Calculated properties

Crystal & System & Method & Remark & Result \\
\hline
calcium-doped Hf₀.₅Zr₀.₅O₂, antipolar orthorhombic phase (Pbca), 6.25% of cation sites doped, 3.12% of oxygen sites vacant as compensation & -2% biaxial strain relative to the polar phase's (111) plane, lowest-energy orientation for this phase, one Hf₁₅Zr₁₅Ca₂O₆₂ SQS cell & r2SCAN+rVV10 & - & volume per cation site 33.12 Å^3; half the trace of the in-plane stress tensor (tensile positive) -6.0 GPa \\
polar orthorhombic (Pca21) ZrO₂ with Ba on 6.25% of the cation sites and compensating vacancies on 3.12% of the O sites & uniform cation-plane-crossing switching path through Pbcm (oxygen crosses), (001) film, ε_biax = +2%, one quasirandom Zr₃₀Ba₂O₆₂ cell & r2SCAN+rVV10 & - & volume per cation site at the transition state 34.70 Å^3; calculated Eg (at the transition state) 3.67 eV \\
polar orthorhombic HfO₂ doped with 3.12% Sr (cation-site basis) with both compensating (1.56%) and uncompensated (3.12%) vacancies on the O sites & zero external stress, single Hf₃₁SrO₆₁ SQS cell, concerted ferroelectric switching via tetragonal geometry & r2SCAN+rVV10 & - & volume per cation site at the transition state 33.31 Å^3; calculated Eg (at the transition state) 1.81 eV \\
Hf₀.₅Zr₀.₅O₂, polar orthorhombic phase (Pca21) & (011) thin film, in-plane biaxial strain -2%, one Hf₁₆Zr₁₆O₆₄ quasirandom supercell, homogeneous ferroelectric switching along the polar/spacer layer-exchange path & r2SCAN+rVV10 & - & volume per cation site at the transition state 32.96 Å^3; calculated Eg (at the transition state) 4.77 eV \\
ZnO, layered hexagonal, buckling suppressed by constraint, Be dopant on 8.33% of cation sites & lattice-matched in plane to wurtzite (0001), biaxially strained by 0%, one SQS supercell (Zn₄₄Be₄O₄₈) & r2SCAN+rVV10 & - & volume per cation site 21.50 Å^3; unit-cell c/a ratio 1.546; half the trace of the in-plane stress tensor (tensile positive) -17.2 GPa \\
wurtzite-structure ZnS with 50% of its cation sites occupied by Mg & fully relaxed Zn₂₄Mg₂₄S₄₈ supercell, one special quasi-random structure & r2SCAN+rVV10 & - & volume per cation site 41.81 Å^3; unit-cell c/a ratio 1.625; average internal structural parameter u 0.3768 \\
zinc blende ZnO with S on 2.08% of the anion sites & no applied stress or strain, modeled with a Zn₄₈O₄₇S cell & r2SCAN+rVV10 & - & volume per cation site 23.63 Å^3 \\
wurtzite GaN with Zn on 8.33% of the cation sites and Ti on 8.33% of the cation sites & (0001) film at -2% biaxial strain, one quasi-random Ga40Zn4Ti4N48 cell, lowest unconstrained path found for polarization reversal in 48 formula units & r2SCAN+rVV10 & - & volume per cation site at the transition state 22.72 Å^3; (c/a)_TS 1.708; calculated Eg (at the transition state) 1.95 eV \\
polar o-HfO₂ co-doped on the cation sublattice with Ca (3.12%) and Ta (6.25%) & 0 GPa, one Hf₂₉Ta₂CaO₆₄ quasirandom supercell, lowest of the unconstrained ferroelectric switching paths found, 32 formula units & r2SCAN+rVV10 & - & volume per cation site at the transition state 32.88 Å^3; calculated Eg (at the transition state) 4.26 eV \\
wurtzite AlN with Mg on 8.33% of the cation sites and Ti on 8.33% of the cation sites & (0001) film at -1% biaxial strain, one quasi-random Al40Mg4Ti4N48 cell, uniform polarization reversal through the layered hexagonal structure & r2SCAN+rVV10 & - & volume per cation site at the transition state 18.73 Å^3; (c/a)_TS 1.430; calculated Eg (at the transition state) 1.35 eV \\
wurtzite AlN with Be on 25% of the cation sites and Sn on 25% of the cation sites & stress-free, one quasi-random Al24Be12Sn12N48 cell, uniform polarization reversal through the layered hexagonal structure & r2SCAN+rVV10 & - & volume per cation site at the transition state 21.16 Å^3; (c/a)_TS 1.408; calculated Eg (at the transition state) 0.81 eV \\
polar o-ZrO₂ co-doped on the cation sublattice with Mg (3.12%) and W (3.12%) & 0 GPa, one Zr₃₀MgWO₆₄ quasirandom supercell, lowest of the unconstrained ferroelectric switching paths found, 32 formula units & r2SCAN+rVV10 & - & volume per cation site at the transition state 33.96 Å^3; calculated Eg (at the transition state) 3.43 eV \\
antipolar orthorhombic (Pbca) Hf0.5Zr0.5O2 with N on 3.12% of the anion sites and F on 3.12% of the anion sites & fully relaxed Hf₁₆Zr₁₆O₆₀N₂F₂ supercell, one special quasi-random structure & r2SCAN+rVV10 & - & volume per cation site 33.44 Å^3 \\
vacancy-compensated Ge-doped Zn₀.₆₇Mg₀.₃₃O in the layered hexagonal phase, kept flat, with 4.17% Ge and 4.17% vacancies per cation site & fully relaxed Zn₂₈Mg₁₆Ge₂O₄₈ supercell, one special quasi-random structure & r2SCAN+rVV10 & - & volume per cation site 22.05 Å^3; unit-cell c/a ratio 1.256 \\
polar orthorhombic (Pca21) Hf0.5Zr0.5O2 with Sc on 12.5% of the cation sites and compensating vacancies on 3.12% of the O sites & clamped to the polar phase's (001) plane at -2% biaxial strain, in its own lowest orientation, one quasi-random Hf14Zr14Sc4O62 cell & r2SCAN+rVV10 & - & volume per cation site 33.19 Å^3; half the trace of the in-plane stress tensor (tensile positive) -2.8 GPa \\
antipolar Pbca phase of HfO₂ with Mg and Nb substituted on 6.25% and 12.5% of the cation sites, respectively & fully relaxed Hf₂₆Nb₄Mg₂O₆₄ supercell, one special quasi-random structure & r2SCAN+rVV10 & - & volume per cation site 32.48 Å^3 \\
polar orthorhombic (Pca21) HfO₂ with Sc on 6.25% of the cation sites and compensating vacancies on 1.56% of the O sites & (111) epitaxial film, biaxial strain of +3%, alloy modelled by one Hf₃₀Sc₂O₆₃ SQS, spatially uniform switching via a tetragonal structure & r2SCAN+rVV10 & the tetragonal structure is distorted & volume per cation site at the transition state 33.93 Å^3; calculated Eg (at the transition state) 4.32 eV \\
polar orthorhombic (Pca21) Hf0.75Zr0.25O2 with Ga on 12.5% of the cation sites and compensating vacancies on 3.12% of the O sites & stress-free, one quasi-random Hf21Zr7Ga4O62 cell, lowest unconstrained path found for polarization reversal in 32 formula units & r2SCAN+rVV10 & - & volume per cation site at the transition state 33.23 Å^3; calculated Eg (at the transition state) 3.50 eV \\
polar orthorhombic (Pca21) HfO2 with Sc on 12.5% of the cation sites and compensating vacancies on 3.12% of the O sites & (111) film at +2% biaxial strain, one quasi-random Hf28Sc4O62 cell, lowest unconstrained path found for polarization reversal in 32 formula units & r2SCAN+rVV10 & - & volume per cation site at the transition state 33.74 Å^3; calculated Eg (at the transition state) 4.19 eV \\
polar orthorhombic (Pca21) Hf0.5Zr0.5O2 with Sc on 12.5% of the cation sites and W on 6.25% of the cation sites & stress-free, one quasi-random Hf13Zr13Sc4W2O64 cell, lowest unconstrained path found for polarization reversal in 32 formula units & r2SCAN+rVV10 & - & volume per cation site at the transition state 33.58 Å^3; calculated Eg (at the transition state) 3.21 eV \\
Be/Ge co-substituted AlN in the layered hexagonal phase, kept flat, with cation-site fractions of 25% and 25%, respectively & fully relaxed Al₂₄Be₁₂Ge₁₂N₄₈ supercell, one special quasi-random structure & r2SCAN+rVV10 & - & volume per cation site 19.16 Å^3; unit-cell c/a ratio 1.387 \\
antipolar orthorhombic (Pbca) HfO2 with La on 12.5% of the cation sites and compensating vacancies on 3.12% of the O sites & clamped to the polar phase's (111) plane at +2% biaxial strain, in its own lowest orientation, one quasi-random Hf28La4O62 cell & r2SCAN+rVV10 & - & volume per cation site 35.06 Å^3; half the trace of the in-plane stress tensor (tensile positive) 6.1 GPa \\
polar o-HfO₂ co-doped on the cation sublattice with Sr (6.25%) and Mo (6.25%) & zero external stress, single Hf₂₈Sr₂Mo₂O₆₄ SQS cell, concerted ferroelectric switching via tetragonal geometry & r2SCAN+rVV10 & - & volume per cation site at the transition state 34.05 Å^3; calculated Eg (at the transition state) 2.48 eV \\
Pca2₁ ZrO₂ with 6.25% Sn on the cation sites & (111)-oriented film at 0% biaxial strain, single Zr₃₀Sn₂O₆₄ special quasirandom structure, lowest unconstrained polarization-switching path found for 32 formula units & r2SCAN+rVV10 & - & volume per cation site at the transition state 33.99 Å^3; calculated Eg (at the transition state) 4.50 eV \\